DFT results

r2SCAN + SOC run on Fr2LiGaF6 (P-3m1) finished: SOC-corrected r2SCAN band gap = 6.75 eV
r2SCAN + SOC run on Sr2CaAs2 (P-3m1) finished: SOC-corrected r2SCAN band gap = 0.83 eV
r2SCAN + SOC run on Ti2RuPdSb2 (I-42d) finished: SOC-corrected r2SCAN band gap = 0.75 eV
r2SCAN + SOC run on K6Br5F (C2/m) finished: SOC-corrected r2SCAN band gap = 4.87 eV
r2SCAN + SOC run on TlBi4F13 (I-4) finished: SOC-corrected r2SCAN band gap = 4.03 eV
r2SCAN + SOC run on Li2CeHgSe4 (P2/m) finished: SOC-corrected r2SCAN band gap = 0.26 eV
r2SCAN + SOC run on CsRbCeF6 (P-31c) finished: SOC-corrected r2SCAN band gap = 3.36 eV
r2SCAN + SOC run on Ga4GeS7 (Pc) finished: SOC-corrected r2SCAN band gap = 2.70 eV
r2SCAN + SOC run on thallium iodate (R3m) finished: SOC-corrected r2SCAN band gap = 2.84 eV
r2SCAN + SOC run on (NO)(SO3Cl) (P2_1/c) finished: SOC-corrected r2SCAN band gap = 2.21 eV
r2SCAN + SOC run on ZnInAlTe4 (I-4) finished: SOC-corrected r2SCAN band gap = 1.22 eV
r2SCAN + SOC run on RbAlSi3O8 (P-1) finished: SOC-corrected r2SCAN band gap = 5.66 eV
r2SCAN + SOC run on Tl2(SeH)Cl (P2_1/m) finished: SOC-corrected r2SCAN band gap = 1.47 eV
r2SCAN + SOC run on Zr3Pd4Bi2Sb2 (I-42m) finished: SOC-corrected r2SCAN band gap = 0.67 eV
r2SCAN + SOC run on β-uranyl sulphate finished: SOC-corrected r2SCAN band gap = 2.04 eV
r2SCAN + SOC run on C5H4MgN2O5 (P21) finished: SOC-corrected r2SCAN band gap = 3.74 eV
r2SCAN + SOC run on Mg6ZrS8 (Fm-3m) finished: SOC-corrected r2SCAN band gap = 2.36 eV
r2SCAN + SOC run on scandium zirconate (P1) finished: SOC-corrected r2SCAN band gap = 4.58 eV
r2SCAN + SOC run on P11H3 (Cm) finished: SOC-corrected r2SCAN band gap = 1.55 eV
r2SCAN + SOC run on LaAuTe2 (Pbcm) finished: SOC-corrected r2SCAN band gap = 0.77 eV